Computed values

Bi2S3, 2D sheet, in-plane εxx = εyy = +1%
functional: SCAN
ionization energy: 6.17 eV

ordered W0.5Mo0.5Te2, 2D sheet, in-plane εxx = εyy = +2.4%
functional: revTPSS
ionization energy: 4.96 eV

BiI3, sheet
functional: DFT (PBE)
ionization energy: 6.60 eV

Sn3MgO4, sheet, +1.5% biaxial strain in its plane
functional: PBE+D3(BJ)
remark: doubtful
ionization energy: 4.65 eV

ordered Hf0.25Zr0.75Se1.5S0.5, 2D sheet
functional: DFT (LDA)
ionization energy: 5.82 eV

SnGeSe2, sheet
functional: hybrid DFT (HSE06)
remark: doubtful
ionization energy: 5.05 eV

ordered W0.5Mo0.5S2, 2D sheet, uniaxial strain εyy = +1.5%, y in-plane and ⊥ shortest lattice vector
functional: DFT (r2SCAN)
ionization energy: 5.97 eV

SnGeS4, sheet
functional: revPBE
ionization energy: 6.47 eV

CdSnI4, 2D sheet
functional: hybrid DFT (HSE06)
ionization energy: 6.32 eV

BiTeCl, 2D sheet, -1.6% uniaxial strain along the shortest lattice vector
functional: DFT (PBE)
remark: doubtful
ionization energy: 5.69 eV

SnGe5O3Se3, 2D sheet
functional: DFT (PBE)
remark: doubtful
ionization energy: 5.03 eV

SnBiSbTe4, sheet
functional: DFT (r2SCAN)
ionization energy: 5.00 eV

Sc2Se2Te, 2D sheet
functional: DFT (r2SCAN)
ionization energy: 6.02 eV

InSe, sheet
functional: DFT (PBE)
ionization energy: 5.94 eV

MoS2, 2D sheet, at the lattice parameters of MoSe2
functional: DFT (LDA)
ionization energy: 5.74 eV

ordered Hf0.5Zr0.25Ti0.25NBr, 2D sheet
functional: DFT (r2SCAN)
remark: doubtful
ionization energy: 6.69 eV